Task: estimate the r2SCAN+rVV10 result for Cs2Sc2PaTe6 [C2/m].
Answer: electron mass 2° off the a-axis 0.94 mₑ, me* along b 1.3 mₑ and electron mass 2° off the ab-plane normal 2.1 mₑ

Task: estimate the r2SCAN+rVV10 result for Cs2 Np2 Se6 Zr1 [C2/m, no. 12].
Answer: electric field gradient Vzz at Cs -11.3 ×10²¹ V/m², Cs quadrupolar asymmetry parameter ηQ 0.13, Cs quadrupolar coupling magnitude 0.935 MHz, max. NQR freq. (Cs) 0.200 MHz, electric field gradient Vzz at Zr 0.57 ×10²¹ V/m² and Zr quadrupolar asymmetry parameter ηQ 0.87

Q: What does r2SCAN+rVV10 give for SrCuCmSe3 [Cmcm]?
A: The size of the spin moment μS per curium atom with spin-orbit interaction included is 6.54 Bohr magnetons.

Q: What does r2SCAN give for Pd9 Ti1 Zr2 [P4/mmm, no. 123]?
A: The formation energy is -0.77 eV/atom.